DFT results

crystal, space group, system, functional, magnetization M [μB per atom]
Rb2RuCl4Br2, I4/mmm, "(100)-oriented surface, film 3.6 angstroms in thickness", GGA-PBEsol, 0.22
VNbO4, Cmm2, -, HSE, 0.33